First-principles data

Compound & System & Method & Reaction entropy at 298 K and 1 bar [J/(mol K)] & Zero-point contribution to the reaction enthalpy [kJ/mol] \\
\hline
gas-phase ligand exchange Rh(EtCp)(chd) + Al(CH3)3 → Rh(CH3)(chd) + Al(EtCp)(CH3)2 & chd: 1,3-cyclohexadiene & ωB97X-D3(BJ) & 25.3 & -1.1 \\